Simulation summary

GGA-PBE gives Li₇TaO₆ (R3) (+1.5% biaxial (0001) strain at constant perpendicular cell length) (remark: doubtful) a conduction-band effective mass of 2.54 m0.
GGA-PBEsol gives ScBN₂ (P3m1) (in the AlBN₂ lattice) a conduction-band effective mass of 1.90 m0.
GGA-PBEsol gives ordered LiTa₀.₅Nb₀.₅O₃ (R3̄) (uniaxially strained by +2% along [11̄00], zero transverse strain) (remark: doubtful) a conduction-band effective mass of 0.60 m0.
AM05 predicts that In₂GeSiO₇ (Cm) has a conduction-band effective mass of 0.30 m0.